At the r2SCAN on r2SCAN+rVV10 geometries level, reacted Ta(NMe2)5 (turned into C10H31N5Ta (with H from the slab, on O)) on α-cristobalite SiO₂(101) with 4.9 Q³ silanols/nm² (coverage 0.61 per nm²) (remark: other products may be lower) shows a change in vacuum level on adsorption (after minus before) of -0.81 eV.